1. orthorhombic CuCrF8 (space group Cmcm): r²SCAN+U+rVV10 modulus of rigidity (G) 10 GPa, Young modulus 26 GPa
2. FeF3 (space group I41/amd): r²SCAN+U modulus of rigidity (G) 40 GPa, Young modulus 106 GPa
3. orthorhombic NaV(PO4)F (space group Pna21): r²SCAN+U modulus of rigidity (G) 48 GPa, Young modulus 113 GPa
4. orthorhombic CoMnO2 (space group Pna21): r²SCAN+U modulus of rigidity (G) 30 GPa, Young modulus 83 GPa
5. monoclinic BeMn2F6 (space group C2/c): r²SCAN+U modulus of rigidity (G) 29 GPa, Young modulus 78 GPa
6. CsCd4Fe5S12 (space group P1): r2SCAN meta-GGA modulus of rigidity (G) 15 GPa, Young modulus 40 GPa
7. orthorhombic Ca2LuY2Co5C5 (space group Pmmm): r2SCAN meta-GGA modulus of rigidity (G) 60 GPa, Young modulus 153 GPa
8. Cr2GaC (space group R-3m): r2SCAN meta-GGA modulus of rigidity (G) 86 GPa, Young modulus 214 GPa
9. NaCrTe2 (space group Fd-3m): r²SCAN+rVV10 modulus of rigidity (G) 28 GPa, Young modulus 70 GPa
10. Ti7TaFe8 (space group Pm-3m): r2SCAN meta-GGA modulus of rigidity (G) 93 GPa, Young modulus 231 GPa
11. rhombohedral NiMnTi2O6 (space group R3): r²SCAN+U modulus of rigidity (G) 81 GPa, Young modulus 212 GPa
12. monoclinic ZnTiN2 (space group Cc): r2SCAN meta-GGA modulus of rigidity (G) 62 GPa, Young modulus 166 GPa